Computed values

When Ta2BaNa2O7 (I4/mmm, #139) is calculated with r2SCAN, the B_0 is 127 GPa.

When Ca7Pt24GeO48 (Cmmm) is calculated with PBEsol, the B_0 is 202 GPa.

When ReW12Sc7O48 (P1, #1) is calculated with r2SCAN, the B_0 is 38 GPa.

When P2O5 (Fdd2, #43) is calculated with r2SCAN, the B_0 is 43 GPa. Experiment gives P2O5 (amorphous) a bulk modulus of 24.8 GPa (293 K).

When TlHg2Sr3 (Cmmm, #65) is calculated with r²SCAN+rVV10, the B_0 is 34 GPa.

We ran r2SCAN on Ti4Ga2AlGe5 (I-4m2) and found that its B_0 is 118 GPa.

When Zr2TiN (P63/mmc) is calculated with r2SCAN, the B_0 is 133 GPa.

When Pb4KSe5 (C2/m, #12) is calculated with r²SCAN+rVV10, the B_0 is 45 GPa.

When Rb2Pb4O7 (P-1) is calculated with r2SCAN, the B_0 is 40 GPa.

We ran r²SCAN+rVV10 on 1T-HfTe2 and found that its B_0 is 28 GPa.

When InTlS (P31m, #157) is calculated with r²SCAN+rVV10, the B_0 is 30 GPa.

When Co2GaSn (Fm-3m) is calculated with r2SCAN, the B_0 is 159 GPa.